First-principles data

Within r2SCAN+rVV10, the short-circuited TiN(111)/wz-Al$_{0.67}$Sc$_{0.33}$N(0001)/TiN(111) heterostructure with each electrode terminated by its Ti plane (8 cation planes thick, ordered alloy with zigzag chains of the rarer cation, rock-salt TiN strained to fit the film, single domain, with Ga in place of all the outermost cations at its top interface, polarized away from the top interface, at the interface that the polarization points away from) (remark: not checked against measurements; the electrode is strained by up to 5.6%; an interface reacted) is found to have a surface density of contacts between the film's N and the electrode's Ti of 32.6 per nm², a closest N(film)···Ti(electrode) contact of 2.15 angstrom, a mean separation of film N and electrode Ti atoms in contact across the interface of 2.21 angstrom, a surface density of contacts between the film's Ga and the electrode's Ti of 25.3 per nm², a closest Ga(film)···Ti(electrode) contact of 2.54 angstrom and a mean separation of film Ga and electrode Ti atoms in contact across the interface of 2.78 angstrom. a shorted capacitor of wurtzite Al0.67Sc0.33N (0001) on Pt(111) and under Ti(0001) (8 cation planes thick, ordered alloy with zigzag chains of the rarer cation, fcc Pt and hcp Ti strained to fit the film, single domain, polarized away from the top interface, at the interface that the polarization points away from) was studied in r2SCAN+rVV10 (remark: not checked against measurements; an electrode reconstructed; an interface reacted), where its surface density of contacts between the film's N and the electrode's Ti equals 54.3 per nm², its closest N(film)···Ti(electrode) contact equals 1.96 angstrom, its mean separation of film N and electrode Ti atoms in contact across the interface equals 2.08 angstrom, its surface density of contacts between the film's Al and the electrode's Ti equals 21.7 per nm², its closest Al(film)···Ti(electrode) contact equals 2.54 angstrom and its mean separation of film Al and electrode Ti atoms in contact across the interface equals 2.81 angstrom.